Calculated properties

When the aqueous conversion of [In(CH2N5)(CH3N5)(OH)(H2O)3]⁺ (octahedral, singlet, ligand bound by 2 ring N, protonated at ring N) to [In(CH3N5)2(OH)2(H2O)2]⁺ (octahedral, singlet, ligand bound by 2 ring N, protonated at ring N ×2) (balanced by liquid water; ligand, in any protonation state: 5-aminotetrazolate) is calculated with ωB97M-V/SMD//B3LYP-D4 with no outer waters (remark: not checked against measurements), the standard Gibbs energy difference (products − reactants) at 25 °C is 0.7 kJ mol⁻¹.

When an In atom (bonded to 4 O; to 5 O without the defect; 3.79 Å from the defect) at an O vacancy holding one H (charge +1; as H on metal; the missing O was bonded to 1 In, 1 Ga and 1 Zn; nearest metals Ga at 1.6 Å, Zn at 2.1 Å, In at 2.5 Å, Zn at 3.0 Å and In at 3.6 Å) in amorphous InGaZnO4 of low density (5.24 g/cm³) is calculated with r²SCAN (remark: such values missed their lab check, which had only other elements; a learned potential made the glass), the nuclear quadrupole interaction constant C_Q(¹¹⁵In) is 216 MHz and the asymmetry parameter η of the electric field gradient tensor is 0.62.